Task: estimate the rev-vdW-DF2 result for the band of the C-C stretch of CH bonded to two C and Ru (the lower in wavenumber of 2 such; one mode per cell) at the reacting site before the step O-Ru(C5H5)* + HCOOH → O-Ru(O2CH)* + CpH (earlier: RuCp2 binds at O-H and loses Cp as CpH) on SiO2(101) (α-cristobalite, 4.9 single silanols/nm²) (cell area 1.6 nm²) (remark: such values missed their lab check in r2SCAN+rVV10).
Answer: harmonic vibrational frequency 1095 cm^-1